| compound | symmetry | system | theory | remark | result |
|---|---|---|---|---|---|
| Si | Fd-3m | interstitial As at the perfect 60° dislocation, Burgers vector 1/2⟨110⟩, line along ⟨110⟩, glide plane (111), core structure: glide set, with a 5/7 ring and its core atoms paired along the line, one defect per 15.4 Å of line | dielectric-dependent r²SCAN hybrid on r²SCAN geometries | the same calculation in r2SCAN missed its lab check | defect–dislocation binding energy for q = 0, positive for attraction 2.96 eV |
| GaP | F-43m, cubic | Ni interstitial at the Ga-core 30° Shockley partial dislocation, Burgers vector 1/6⟨112⟩, line along ⟨110⟩, glide plane (111), core structure: glide set, with its core atoms paired along the line, one defect per 15.4 Å of line | HSE06 on r²SCAN geometries | the same calculation in r2SCAN missed its lab check in Si | segregation energy to the dislocation with E_F at VBM + 0.71 eV, sign chosen so that positive means attraction 0.67 eV; segregation energy to the dislocation with E_F at VBM + 1.96 eV, sign chosen so that positive means attraction 0.58 eV |
| SiC | P63mc, hexagonal | carbon on the silicon sublattice at the Si core of a basal 90° Shockley partial, 4H polytype, Burgers vector 1/3⟨1-100⟩, line along ⟨11-20⟩, glide plane (0001), core structure: glide set, with the double-period reconstruction, one defect per 12.3 Å of line | HSE06 on r²SCAN geometries | the same calculation in r2SCAN missed its lab check in Si | segregation energy to the dislocation with E_F at VBM + 0.6 eV, sign chosen so that positive means attraction 2.05 eV; segregation energy to the dislocation with E_F at VBM + 2.91 eV, sign chosen so that positive means attraction 1.39 eV |
| InP | F-43m | S on P's site at the In core of the 30° Shockley partial, Burgers vector 1/6⟨112⟩, line along ⟨110⟩, glide plane (111), core structure: glide set, with its core atoms paired along the line, one defect per 16.7 Å of line | r²SCAN | this method missed its lab check in Si; includes the potential of a charged line, which depends on the cell | defect–dislocation binding energy for q = +1, positive for attraction 0.37 eV |
| GaAs | F-43m, cubic | interstitial Zn atom at the As-type core of a perfect 60-degree dislocation, Burgers vector 1/2⟨110⟩, line along ⟨110⟩, glide plane (111), core structure: glide set, with a 5/7 ring and a single period, one defect per 16.0 Å of line | r²SCAN | this method missed its lab check in Si; the core shifts or is rebuilt, so it depends on the defects' spacing | defect–dislocation binding energy at midgap E_F, q = 0 at the core and q = +2 in the bulk, positive for attraction 2.05 eV; defect–dislocation binding energy for q = +2, positive for attraction 1.69 eV; defect–dislocation binding energy for q = +1, positive for attraction 2.03 eV; defect–dislocation binding energy for q = 0, positive for attraction 2.19 eV |
| AlN | P63mc, hexagonal | O_N at the perfect basal screw dislocation, Burgers vector 1/3⟨11-20⟩, line along ⟨11-20⟩, core structure: shuffle set, in the middle of a six-membered ring, one defect per 12.4 Å of line | r²SCAN | this method missed its lab check in Si | defect–dislocation binding energy for q = +1, positive for attraction 0.60 eV; defect–dislocation binding energy for q = 0, positive for attraction 1.96 eV; defect–dislocation binding energy for q = -1, positive for attraction 2.84 eV |